DFT results

* NbMnAl (#194), AFM, alternating (11-20) planes: MS0 calculated band gap 0.00 eV
* LaCrS3 (#148): HSE06 calculated direct gap Eg,dir 1.442 eV, largest local spin magnetic moment μ_spin 3.002 Bohr magnetons
* Ba2PdNiSb2 (#187): HSE06 (remark: doubtful: the cells may be in different spin or electronic states, so their differences needn't come from the stated change) mean density of states in a window of roughly ±0.2 eV centred on EF 0.543 states/eV per atom, spin polarisation near the Fermi level -39.99 %, largest local spin magnetic moment μ_spin 0.222 Bohr magnetons
* Cr5NiSe8 (#10): r2SCAN mean radius of the first coordination shell around the selenium site 2.567 angstrom